Simulation summary

Calculations on interstitial H in amorphous In-Ga-Zn oxide (In:Ga:Zn = 1:2:1) (171-atom sample no. 6, Fermi level at the conduction band minimum, against ½H2) with DFT-r2SCAN (remark: a learned potential made the glass; the activation energy is too high, to judge by measurements) yield an E_f + Em (lowest formation energy, long-range migration barrier), q = +1 of 0.31 eV. Calculations on V_O defect in amorphous In-Ga oxide, In/Ga = 1/2 (180-atom sample no. 7, Fermi level at the conduction band minimum, against ½O2) with HISS (remark: a learned potential made the glass; not checked against measurements) yield an E_f + Em (lowest formation energy, long-range migration barrier), q = +2 of 5.05 eV. With DFT-HSE06, we obtain for V_O defect in amorphous Ga-Zn oxide, Ga/Zn = 2/1 (168-atom sample no. 2, Fermi level at the conduction band minimum, against ½O2) (remark: a learned potential made the glass; not checked against measurements) an E_f + Em (lowest formation energy, long-range migration barrier), q = +2 of 5.07 eV. With DFT-HSE06, we obtain for H_i defect in amorphous In-Ga-Zn oxide, cation ratio In:Ga:Zn = 4:2:3 (168-atom sample no. 4, Fermi level at the conduction band minimum, against ½H2) (remark: a learned potential made the glass; the activation energy is too high, to judge by measurements) an E_f + Em (lowest formation energy, long-range migration barrier), q = +1 of 0.24 eV. With DFT-r2SCAN, we obtain for an O vacancy in amorphous In-Zn oxide (In:Zn = 2:1) (168-atom sample no. 6, Fermi level at the conduction band minimum, against ½O2) (remark: a learned potential made the glass; not checked against measurements) an E_f + Em (lowest formation energy, long-range migration barrier), q = +2 of 2.43 eV. With HISS, we obtain for V_O defect in amorphous In-Ga oxide, In/Ga = 2/1 (180-atom sample no. 2, Fermi level at the conduction band minimum, against ½O2) (remark: a learned potential made the glass; not checked against measurements) an E_f + Em (lowest formation energy, long-range migration barrier), q = +2 of 3.83 eV. With DD-PBE0, we obtain for oxygen vacancy in amorphous indium–gallium–zinc oxide (In:Ga:Zn atomic ratio 1:4:1) (174-atom sample no. 6, Fermi level at the conduction band minimum, against ½O2) (remark: a learned potential made the glass; not checked against measurements; the highest saddle's energy is only estimated) an E_f + Em (lowest formation energy, long-range migration barrier), q = +2 of 6.03 eV. Calculations on V_O defect in amorphous In-Zn oxide, In/Zn = 1/2 (156-atom sample no. 7, Fermi level at the conduction band minimum, against ½O2) with HSE06 (relaxed in HSE06) (remark: a learned potential made the glass; not checked against measurements) yield an E_f + Em (lowest formation energy, long-range migration barrier), q = +2 of 2.63 eV. Calculations on H_i in amorphous In2O3 (mean over samples, Fermi level at the conduction band minimum, against ½H2) with DD-PBE0 (remark: a learned potential made the glass; the activation energy is too high, to judge by measurements) yield an E_f + Em (lowest formation energy, long-range migration barrier), q = +1 of -0.06 eV. With DD-PBE0, we obtain for oxygen vacancy in amorphous indium–gallium–zinc oxide (In:Ga:Zn atomic ratio 10:1:1) (177-atom sample no. 4, Fermi level at the conduction band minimum, against ½O2) (remark: a learned potential made the glass; not checked against measurements; a lower path may be missing) an E_f + Em (lowest formation energy, long-range migration barrier), q = +2 of 2.91 eV. With DFT-r2SCAN, we obtain for an O vacancy in amorphous Ga-Zn oxide (Ga:Zn = 1:2) (156-atom sample no. 2, Fermi level at the conduction band minimum, against ½O2) (remark: a learned potential made the glass; not checked against measurements; corrected for the glass's own relaxation) an E_f + Em (lowest formation energy, long-range migration barrier), q = +2 of 4.22 eV. Calculations on oxygen vacancy in amorphous indium–gallium–zinc oxide (In:Ga:Zn atomic ratio 1:3:2) (168-atom sample no. 1, Fermi level at the conduction band minimum, against ½O2) with HISS (remark: a learned potential made the glass; not checked against measurements; corrected for the glass's own relaxation) yield an E_f + Em (lowest formation energy, long-range migration barrier), q = +2 of 5.37 eV. Calculations on H interstitial in amorphous In-Ga-O (In:Ga = 1:5) (180-atom sample no. 7, Fermi level at the conduction band minimum, against ½H2) with DD-PBE0 (remark: a learned potential made the glass; the activation energy is too high, to judge by measurements) yield an E_f + Em (lowest formation energy, long-range migration barrier), q = +1 of 1.33 eV. Calculations on interstitial H in amorphous In-Ga-Zn oxide (In:Ga:Zn = 5:1:3) (168-atom sample no. 6, Fermi level at the conduction band minimum, against ½H2) with DD-PBE0 (remark: a learned potential made the glass; the activation energy is too high, to judge by measurements) yield an E_f + Em (lowest formation energy, long-range migration barrier), q = +1 of 0.33 eV. Calculations on oxygen vacancy in amorphous indium–gallium–zinc oxide (In:Ga:Zn atomic ratio 2:3:1) (mean over samples, Fermi level at the conduction band minimum, against ½O2) with DFT-HSE06 (remark: a learned potential made the glass; not checked against measurements) yield an E_f + Em (lowest formation energy, long-range migration barrier), q = +2 of 3.66 eV. Calculations on missing oxygen atom in a low-density amorphous InGaZnO4 network of 4.75 g/cm³ (168-atom sample no. 3, Fermi level at the conduction band minimum, against ½O2) with HISS (remark: a learned potential made the glass; not checked against measurements) yield an E_f + Em (lowest formation energy, long-range migration barrier), q = +2 of 5.24 eV. With DFT-r2SCAN, we obtain for oxygen vacancy in amorphous indium–gallium–zinc oxide (In:Ga:Zn atomic ratio 1:1:2) (162-atom sample no. 7, Fermi level at the conduction band minimum, against ½O2) (remark: a learned potential made the glass; not checked against measurements; corrected for the glass's own relaxation) an E_f + Em (lowest formation energy, long-range migration barrier), q = +2 of 3.62 eV. Calculations on interstitial H in amorphous In-Ga-Zn oxide (In:Ga:Zn = 1:3:6) (154-atom sample no. 2, Fermi level at the conduction band minimum, against ½H2) with DFT-r2SCAN (remark: a learned potential made the glass; the activation energy is too high, to judge by measurements) yield an E_f + Em (lowest formation energy, long-range migration barrier), q = +1 of 0.17 eV. With DFT-r2SCAN, we obtain for a-Ga2O3 containing one V_O (180-atom sample no. 7, Fermi level at the conduction band minimum, against ½O2) (remark: a learned potential made the glass; not checked against measurements; corrected for the glass's own relaxation) an E_f + Em (lowest formation energy, long-range migration barrier), q = +2 of 4.37 eV. Calculations on oxygen vacancy in amorphous indium–gallium–zinc oxide (In:Ga:Zn atomic ratio 5:1:6) (162-atom sample no. 7, Fermi level at the conduction band minimum, against ½O2) with HISS (remark: a learned potential made the glass; not checked against measurements; the highest saddle's energy is only estimated; corrected for the glass's own relaxation) yield an E_f + Em (lowest formation energy, long-range migration barrier), q = +2 of 3.54 eV. Calculations on H interstitial in amorphous Ga-Zn-O (Ga:Zn = 5:1) (174-atom sample no. 3, Fermi level at the conduction band minimum, against ½H2) with HSE06 (relaxed in HSE06) (remark: a learned potential made the glass; the activation energy is too high, to judge by measurements) yield an E_f + Em (lowest formation energy, long-range migration barrier), q = +1 of 1.16 eV. Calculations on an O vacancy in amorphous In-Zn oxide (In:Zn = 1:5) (mean over samples, Fermi level at the conduction band minimum, against ½O2) with HISS (remark: a learned potential made the glass; not checked against measurements) yield an E_f + Em (lowest formation energy, long-range migration barrier), q = +2 of 4.21 eV. Calculations on V_O defect in amorphous Ga-Zn oxide, Ga/Zn = 1/1 (162-atom sample no. 3, Fermi level at the conduction band minimum, against ½O2) with HISS (remark: a learned potential made the glass; not checked against measurements) yield an E_f + Em (lowest formation energy, long-range migration barrier), q = +2 of 5.85 eV. Calculations on H interstitial in amorphous In-Ga-O (In:Ga = 3:1) (180-atom sample no. 6, Fermi level at the conduction band minimum, against ½H2) with DFT-r2SCAN (remark: a learned potential made the glass; the activation energy is too high, to judge by measurements) yield an E_f + Em (lowest formation energy, long-range migration barrier), q = +1 of -0.14 eV. With DFT-HSE06, we obtain for an O vacancy in amorphous In-Zn oxide (In:Zn = 1:1) (162-atom sample no. 1, Fermi level at the conduction band minimum, against ½O2) (remark: a learned potential made the glass; not checked against measurements; corrected for the glass's own relaxation) an E_f + Em (lowest formation energy, long-range migration barrier), q = +2 of 2.88 eV. With DD-PBE0, we obtain for oxygen vacancy in amorphous indium–gallium–zinc oxide (In:Ga:Zn atomic ratio 3:2:1) (174-atom sample no. 5, Fermi level at the conduction band minimum, against ½O2) (remark: a learned potential made the glass; not checked against measurements) an E_f + Em (lowest formation energy, long-range migration barrier), q = +2 of 4.26 eV. Calculations on oxygen vacancy in amorphous indium–gallium–zinc oxide (In:Ga:Zn atomic ratio 4:1:1) (174-atom sample no. 6, Fermi level at the conduction band minimum, against ½O2) with HSE06 (relaxed in HSE06) (remark: a learned potential made the glass; not checked against measurements; the highest saddle's energy is only estimated) yield an E_f + Em (lowest formation energy, long-range migration barrier), q = +2 of 2.64 eV. Calculations on H_i defect in amorphous In-Ga-Zn oxide, cation ratio In:Ga:Zn = 2:1:1 (mean over samples, Fermi level at the conduction band minimum, against ½H2) with DFT-r2SCAN (remark: a learned potential made the glass; the activation energy is too high, to judge by measurements) yield an E_f + Em (lowest formation energy, long-range migration barrier), q = +1 of -0.07 eV. With DFT-HSE06, we obtain for oxygen vacancy in amorphous indium–gallium–zinc oxide (In:Ga:Zn atomic ratio 1:1:4) (156-atom sample no. 1, Fermi level at the conduction band minimum, against ½O2) (remark: a learned potential made the glass; not checked against measurements) an E_f + Em (lowest formation energy, long-range migration barrier), q = +2 of 3.87 eV. Calculations on an O vacancy in amorphous Ga-Zn oxide (Ga:Zn = 1:5) (150-atom sample no. 3, Fermi level at the conduction band minimum, against ½O2) with DFT-r2SCAN (remark: a learned potential made the glass; not checked against measurements) yield an E_f + Em (lowest formation energy, long-range migration barrier), q = +2 of 4.27 eV. Calculations on interstitial H in amorphous In-Ga-Zn oxide (In:Ga:Zn = 3:1:2) (168-atom sample no. 4, Fermi level at the conduction band minimum, against ½H2) with DD-PBE0 (remark: a learned potential made the glass; the activation energy is too high, to judge by measurements) yield an E_f + Em (lowest formation energy, long-range migration barrier), q = +1 of 0.18 eV. Calculations on H_i defect in amorphous In-Sn-Zn oxide, cation ratio In:Sn:Zn = 3:1:2 (145-atom sample no. 4, Fermi level at the conduction band minimum, against ½H2) with HSE06 (relaxed in HSE06) (remark: a learned potential made the glass; the activation energy is too high, to judge by measurements) yield an E_f + Em (lowest formation energy, long-range migration barrier), q = +1 of -0.03 eV.